* a-InZnO (In:Zn = 1:1), O atom (bonded to 3 In and 1 Zn; 2.90 Å from the defect) at an O vacancy holding two H (charge +2; as one H on metal and a hydroxyl; the missing O was bonded to 3 In and 1 Zn; nearest metals Zn at 1.9 Å, In at 2.2 Å, In at 2.2 Å, In at 2.7 Å and Zn at 3.3 Å): LAK on r²SCAN geometries (remark: such values missed their lab check; a learned potential made the glass; the structure isn't a minimum in HSE06) NQCC C_Q for ¹⁷O 3.44 MHz
* a-InZnO (In:Zn = 1:2), O atom (bonded to 1 In and 2 Zn; 3.59 Å from the defect) at an O vacancy (charge +2; the missing O was bonded to 2 In and 2 Zn; nearest metals In at 2.2 Å, Zn at 2.3 Å, Zn at 2.4 Å, In at 2.6 Å and Zn at 3.4 Å): DFT (r2SCAN) (remark: such values missed their lab check; a learned potential made the glass; includes a lasting rearrangement of the glass) NQCC C_Q for ¹⁷O 5.02 MHz, asymmetry parameter of the nuclear quadrupole interaction 0.13
* amorphous In-Ga-Zn-O (In:Ga:Zn = 2:2:1), O atom (bonded to 2 In and 1 Zn at 1.93 to 2.08 Å), undefected host, quenched structure no. 2: DFT (r2SCAN) (remark: such values missed their lab check; a learned potential made the glass) NQCC C_Q for ¹⁷O 6.17 MHz, asymmetry parameter of the nuclear quadrupole interaction 0.27
* amorphous InGaZnO4, O atom (bonded to 2 In, 1 Ga and 1 Zn; 2.92 Å from the defect) at interstitial H (charge -1; as H on metal; nearest metals Zn at 1.6 Å, Zn at 1.7 Å, In at 3.2 Å, In at 3.2 Å and Ga at 3.3 Å): DFT (r2SCAN) (remark: such values missed their lab check; a learned potential made the glass; usually not the lowest form at this charge) NQCC C_Q for ¹⁷O -2.99 MHz, asymmetry parameter of the nuclear quadrupole interaction 0.16